Formula  System  Method  Remark  Zero-point energy change on sublimation [kJ mol⁻¹]
solid Cr(tmeda)(BH4)2  molecular solid crystallizing in C2/c, primitive cell containing 2 formula units  rev-vdW-DF2  this method missed its lab check on differences between like compounds  -5.4